Calculated properties

PBEsol ΔSCF on r²SCAN+rVV10 geometries run on SiO2(101) (α-cristobalite, single SiOH: 4.9 nm⁻²), surface O atom (bonded to Si, and to Ga of the adsorbate; 0.3 Å below the adsorbate-free surface's top heavy atom) beside the adsorbed product of the step O-GaEt2* + H2O → O-GaEt(OH)* + C2H6 (earlier: GaEt3 binds at O-H and loses Et as C2H6), adsorbate coverage of 0.61 per nm² (remark: its lab check passed, but had no case like this; the product may have lower forms) finished: O 1s core-level binding energy (CLBE, from the surface's pre-adsorption vacuum level, aligned to one measured peak) = 536.68 eV, oxygen 1s core-electron binding energy shift (ΔCEBE) from the same level in the substrate = -1.26 eV
r²SCAN ΔSCF on r²SCAN+rVV10 geometries run on hydroxylated monoclinic HfO2(-111) surface (2.3 terminal OH/nm², 2.3 bridging OH/nm²), surface O atom (bonded to 3 Hf, and to Si of the adsorbate; 1.2 Å below the adsorbate-free surface's top heavy atom) beside reacted SiH3Cl (split into SiH3 (on Hf and O) and Cl (on Hf)), adsorbate coverage of 0.76 per nm² (remark: its lab check passed, but had no case like this; other products may be lower) finished: O 1s core-level binding energy (CLBE, from the surface's pre-adsorption vacuum level, aligned to one measured peak) = 535.75 eV, oxygen 1s core-electron binding energy shift (ΔCEBE) from the same level in the substrate = 0.54 eV, ΔBE_initial(O 1s) vs. substrate peak = 0.25 eV, final-state term of ΔE_B(O 1s) relative to the substrate peak = 0.29 eV